When Zr3Al2O (P4132) is calculated with LDA (remark: doubtful: it includes the strain energy of another functional's geometry), the E_f is -1.38 eV per atom. When Ni4ZnAl (C2/m) is calculated with LDA (remark: doubtful: it includes the strain energy of another functional's geometry), the E_f is -0.32 eV per atom.